Ru(cod) adsorbed on Ru(0001), cod: 1,5-cyclooctadiene; rev-vdW-DF2; net Bader charge on the adsorbate: 0.09 e; work function change on adsorption (one adsorbate per 1.02 nm²): -1.12 eV; highest harmonic wavenumber of the adsorbate: 3012 cm-1